RPBE//r²SCAN+rVV10 run on fluorinated α-Al2O3(0001) with 10.2 F/nm², reaction Al(OCH3)2* + F* + CH3OH(g) → Al(OCH3)3* + HF(g) at a top Al atom (originally bonded to 3 F and 3 O), reconstructed surface, 1.37 nm² cell (remark: not checked against measurements; the starting site has a lower form; the surface has many rebuilt forms, and lower ones may exist) finished: reaction energy of the ligand's uptake = 0.36 eV
r²SCAN with HSE06 band edges + a hydrogenic model with r²SCAN's band mass run on tetragonal BaTiO3 (space group P4mm), interstitial B, in the growth that favours it most, with chemical potentials relative to the elements of -0.6 eV for B (remark: the perfect host is probably unstable at 0 K; a lower state may be missing; not checked against measurements) finished: defect formation energy of the +2 charge state for EF at the valence band edge = -3.37 eV, defect formation energy of the +1 charge state for EF at the valence band edge = -0.07 eV, defect formation energy of the 0 charge state for EF at the valence band edge = 3.24 eV